DFT results

| crystal | symmetry | functional | computed layer band gap [eV] |
|---|---|---|---|
| CuSb2F12 | P-1 | HSE06 | 4.72 |